Computed values

Formula  Method  Remark  Surface reaction energy ΔE, each adsorbate in its own cell [eV]
SiH₃(a) → SiH₂(a) + H(a) on the Ni(111) facet  RPBE//rev-vdW-DF2  not checked against measurements  -0.25